With r2SCAN+rVV10, we obtain for the reaction GeH2(g) + H* → GeH3* (insertion in a surface bond) at a surface Ge atom on H-covered Ge(110) (1.36 nm² cell) a d(Ge–Ge) at the TS (bond formed) of 2.73 Å, a transition-state interatomic distance of the Ge–H bond made in the reaction of 1.56 Å, a transition-state interatomic distance of the Ge–H bond broken in the reaction of 2.21 Å and a lower bound on ν‡ (imaginary mode, absolute value) of 345 cm^-1.